Within r²SCAN, tetragonal BaZnSn3 in I4mm, tetragonal is found to have a D_calc of 6.456 g/cc, a mean nearest-neighbour (NN) spacing of 2.948 angstrom, a length of lattice vector a of 5.172 angstrom, a c-axis length of 10.75 angstrom and a mean Zn-site bond distance (CN = 5) of 2.792 angstrom.

ZrFeCoSi in P4222 was studied in GGA-PBEsol, where its D_calc equals 7.575 g/cc, its mean nearest-neighbour (NN) spacing equals 2.464 angstrom, its length of lattice vector a equals 6.016 angstrom, its c-axis length equals 5.672 angstrom and its average distance from the Zr site to its first coordination shell equals 2.729 angstrom.

orthorhombic GeBi2 in Pbam, orthorhombic was studied in rev-vdW-DF2, where its D_calc equals 8.252 g/cc, its mean nearest-neighbour (NN) spacing equals 2.778 angstrom, its length of lattice vector a equals 10.95 angstrom, its unit-cell edge length b equals 16.46 angstrom, its c-axis length equals 4.381 angstrom and its mean Bi-site bond distance (CN = 3) equals 2.884 angstrom.

Within r²SCAN, orthorhombic SbB2NAs2 in Imm2, orthorhombic is found to have a D_calc of 5.576 g/cc, a mean nearest-neighbour (NN) spacing of 1.956 angstrom, a length of lattice vector a of 2.878 angstrom, a unit-cell edge length b of 3.327 angstrom, a c-axis length of 19.11 angstrom and an average distance from the B site to its first coordination shell of 1.910 angstrom.

rock-salt niobium carbide was studied in GGA-PBEsol, where its D_calc equals 7.926 g/cc, its mean nearest-neighbour (NN) spacing equals 2.223 angstrom, its length of lattice vector a equals 4.447 angstrom and its mean Nb-site bond distance (CN = 6) equals 2.223 angstrom. When NbC (Fm-3m) is measured, the density is 7780 kg/m³ (298 K) and a = 4.461 Å (γ, fcc (rock-salt)).

Within r²SCAN, tetragonal PdAuGa2 in P4/mmm, tetragonal is found to have a D_calc of 11.72 g/cc, a mean nearest-neighbour (NN) spacing of 2.703 angstrom and a mean Au-site bond distance (CN = 14) of 2.946 angstrom.

Within r2SCAN+D3(BJ), monoclinic NbSn4S8Se2 in C2/m, monoclinic is found to have a D_calc of 4.693 g/cc, a mean nearest-neighbour (NN) spacing of 2.548 angstrom, a length of lattice vector a of 22.75 angstrom, a unit-cell edge length b of 3.620 angstrom, a c-axis length of 8.782 angstrom and an angle between the a and c axes of the conventional cell of 106.0 degrees.

hexagonal MgMoF6 in P6_3/mmc, hexagonal was studied in r²SCAN, where its D_calc equals 3.606 g/cc, its mean nearest-neighbour (NN) spacing equals 2.046 angstrom, its length of lattice vector a equals 4.934 angstrom, its c-axis length equals 10.23 angstrom and its mean Mg-site bond distance (CN = 12) equals 2.771 angstrom.

Cu3SbS4 in P-43m was studied in GGA-PBEsol, where its D_calc equals 4.753 g/cc, its mean nearest-neighbour (NN) spacing equals 2.395 angstrom, its length of lattice vector a equals 5.360 angstrom and its mean Sb-site bond distance (CN = 4) equals 2.489 angstrom. Experimentally, Cu3SbS4 (famatinite, I-42m) has a density of 4.687 g/cm³ (299 K, X-ray density).

orthorhombic NbCu3Al in Cmcm, orthorhombic was studied in r²SCAN, where its D_calc equals 7.672 g/cc, its mean nearest-neighbour (NN) spacing equals 2.560 angstrom, its length of lattice vector a equals 4.160 angstrom, its unit-cell edge length b equals 15.54 angstrom, its c-axis length equals 4.158 angstrom and its mean Nb-site bond distance (CN = 14) equals 2.786 angstrom.

tetragonal HgSnBi2 in P4_2/mmc, tetragonal was studied in r²SCAN, where its D_calc equals 10.61 g/cc, its mean nearest-neighbour (NN) spacing equals 3.347 angstrom, its length of lattice vector a equals 7.311 angstrom and its c-axis length equals 8.636 angstrom.

tetragonal LaMnTiSi2 in I-4m2, tetragonal was studied in GGA-PBEsol, where its D_calc equals 5.539 g/cc, its mean nearest-neighbour (NN) spacing equals 2.626 angstrom, its length of lattice vector a equals 4.026 angstrom, its c-axis length equals 11.02 angstrom and its mean Si-site bond distance (CN = 5) equals 2.509 angstrom.

Within r²SCAN, trigonal W3TiC2Ge2 in P3m1, trigonal is found to have a D_calc of 12.03 g/cc, a mean nearest-neighbour (NN) spacing of 2.265 angstrom, a length of lattice vector a of 3.163 angstrom, a c-axis length of 12.25 angstrom and a mean W-site bond distance (CN = 3) of 2.135 angstrom.

tetragonal Mg4BiSe2Cl in I4/mmm, tetragonal was studied in r²SCAN, where its D_calc equals 4.630 g/cc, its mean nearest-neighbour (NN) spacing equals 2.800 angstrom, its length of lattice vector a equals 5.600 angstrom, its c-axis length equals 11.43 angstrom and its mean Mg-site bond distance (CN = 6) equals 2.819 angstrom.

Within GGA-PBEsol, monoclinic Cu3PTe2S2 in Pc, monoclinic is found to have a D_calc of 5.455 g/cc, a mean nearest-neighbour (NN) spacing of 2.271 angstrom, a length of lattice vector a of 6.348 angstrom, a unit-cell edge length b of 6.745 angstrom, a c-axis length of 9.895 angstrom and an angle between the a and c axes of the conventional cell of 129.0 degrees.

Y2BiSe in Fd-3m was studied in r²SCAN, where its D_calc equals 7.008 g/cc, its mean nearest-neighbour (NN) spacing equals 2.982 angstrom, its length of lattice vector a equals 12.09 angstrom and its mean Se-site bond distance (CN = 6) equals 2.939 angstrom.